r2SCAN+rVV10 gives Ruddlesden-Popper Sr3Zr2O7 ((001) film at 0% biaxial strain, space group Cmc21, the ideal Ruddlesden-Popper cell's axes a ≤ b) (remark: not checked against measurements) a mean polar displacement of Zr along a of 0.016 Å, a mean polar displacement of Zr along b of 0.016 Å, a mean polar displacement of Zr along c of 0.000 Å and an ionic polarization from formal charges of 5.5 μC/cm².